First-principles data

MACE-MPA-0 (machine-learned potential) predicts that a two-dimensional (2D) nanosheet of PdPtS4 in P2/m, monoclinic (thickness 1 layer) (remark: doubtful: it includes the strain energy of another functional's geometry) has a formation energy of -0.24 eV per atom.

GGA-PBEsol predicts that MgGeAs2 in I-42d has a formation energy of -0.23 eV per atom.

GGA-PBE gives Zn2CdSb2P4 in P-42m a formation energy of 0.17 eV per atom.

GGA-PBEsol gives Co2Si2VW in Pmc2_1, orthorhombic a formation energy of -0.57 eV per atom.

GGA-PBEsol predicts that FeNiTlTeS in C2221 (remark: not the ground state) has a formation energy of -0.24 eV per atom.

PET-OMat-S (machine-learned potential) gives ordered Si0.125Ge0.875 in P-43m, cubic a formation energy of 0.01 eV per atom.

TPSS gives K4Na4Si3GeAs8 in C2 (remark: doubtful: it includes the strain energy of another functional's geometry) a formation energy of -0.41 eV per atom.

PET-OMAD-S (machine-learned potential) gives MgHg4S5 in R3m a formation energy of -0.43 eV per atom.

PET-OMAD-S (machine-learned potential) gives KNaY4Cu2S8 in Amm2 a formation energy of -1.70 eV per atom.

vdW-DF-cx predicts that ordered Ga0.5Sc1.5BN3 in Cm, monoclinic (remark: doubtful: it includes the strain energy of another functional's geometry) has a formation energy of -1.26 eV per atom.

GGA-PBEsol gives ordered RuGe0.5Si0.5 in P2_1, monoclinic a formation energy of -0.50 eV per atom.

MS2 gives GaIn2Te3 in P-3m1, trigonal (remark: doubtful: it includes the strain energy of another functional's geometry) a formation energy of -0.26 eV per atom.